Calculations on monoclinic LaY3Sc4O12 [Pm] with r2SCAN+rVV10 yield a net magnetic moment of 0.0 μB per atom.